Computed values

Within r²SCAN, Sc diffusion by exchange with a vacancy in nickel monosilicide (Pnma) (on Ni's site, paired with a vacancy of Ni, axes b < a < c) (remark: in the lowest pair an atom of Si has filled the Ni vacancy and left its own site empty) is found to have a Bader charge on Sc in the most stable configuration of 1.55 e, a μ(Sc) in the lowest-energy state of 0 μB, a relaxation volume in the lowest-energy state of 6.2 Å3, a closest Sc-Ni contact in the lowest-energy structure of 2.50 Å and a closest Sc-Si contact in the lowest-energy structure of 2.60 Å.
Within r2SCAN (VASP), Sc on B's site at the coherent twin boundary on (111) in BP (F-43m) (a rotation twin, charge 0) is found to have a Bader charge of Sc at the site nearest the fault plane of 1.5 e, a closest scandium–phosphorus contact at the position nearest the plane of the fault of 2.314 Å, an off-site shift Δr(Sc) at the site closest to the fault of 0.90 Å, a QTAIM charge of Sc at a site remote from the fault of 1.5 e, a minimum Sc–P distance far from the fault plane of 2.311 Å and an off-center displacement of Sc far from the fault of 0.88 Å.
Within r²SCAN, Sc diffusion by exchange with a vacancy in ditantalum nitride (P-31m) (on Ta's site, paired with a vacancy of Ta) is found to have a Bader atomic charge of scandium in the transition-state configuration of 1.50 e, a transition-state scandium magnetic moment of 0 μB, a defect relaxation volume in the saddle-point configuration of 0.9 Å3 and a shortest Sc-N interatomic distance at the saddle point of 2.19 Å.